Simulation summary

Crystal & Space group & Method & Result \\
\hline
Co$_2$Sr$_3$Te$_2$O$_{12}$ & P1, no. 1 & r2SCAN+rVV10 & highest magnetic moment on any atom 2.84 μ_B; magnetization 0.00 T; magnetic energy difference ΔE = E$_{other}$ − E$_{FM}$ (lowest-energy other order) -80 meV per magnetic atom \\
IrIn$_2$O$_6$ & P4$_2$/mnm, no. 136 & DFT-r2SCAN & highest magnetic moment on any atom 0.38 μ_B; magnetization 0.00 T; magnetic energy difference ΔE = E$_{other}$ − E$_{FM}$ (lowest-energy other order) -17.8 meV per magnetic atom \\
Co$_2$FeMn & Fm$\bar{3}$m, no. 225 & DFT-r2SCAN & highest magnetic moment on any atom 3.15 μ_B; magnetization 2.31 T; magnitude of the spin polarisation P at the Fermi energy 21 %; magnetic energy difference ΔE = E$_{other}$ − E$_{FM}$ (lowest-energy other order) 259 meV per magnetic atom \\
In$_5$Ni$_3$Ba & P6/mmm, no. 191 & DFT-r2SCAN & highest magnetic moment on any atom 0.14 μ_B; magnetization 0.02 T; magnitude of the spin polarisation P at the Fermi energy 30 %; magnetic energy difference ΔE = E$_{other}$ − E$_{FM}$ (lowest-energy other order) 0.0 meV per magnetic atom \\
MoNaOF$_2$ & C2/c, no. 15 & DFT-r2SCAN & highest magnetic moment on any atom 1.45 μ_B; magnetization 0.00 T; magnetic energy difference ΔE = E$_{other}$ − E$_{FM}$ (lowest-energy other order) -234.1 meV per magnetic atom \\
MnAsO$_4$ & P2$_1$/c, no. 14 & r2SCAN+U & highest magnetic moment on any atom 3.33 μ_B; magnetization 0.00 T; magnetic energy difference ΔE = E$_{other}$ − E$_{FM}$ (lowest-energy other order) -2 meV per magnetic atom \\
InPt$_2$Np$_2$ & P4/mbm, no. 127 & DFT-PBE & highest magnetic moment on any atom 3.39 μ_B; magnetization 0.00 T; magnitude of the spin polarisation P at the Fermi energy 0.0 %; magnetic energy difference ΔE = E$_{other}$ − E$_{FM}$ (lowest-energy other order) -72 meV per magnetic atom \\
FeTi$_4$SiSb$_2$ & I4/mcm, no. 140 & DFT-PBE & highest magnetic moment on any atom 2.34 μ_B; magnetization 0.00 T; magnitude of the spin polarisation P at the Fermi energy 0.0 %; magnetic energy difference ΔE = E$_{other}$ − E$_{FM}$ (lowest-energy other order) -11 meV per magnetic atom \\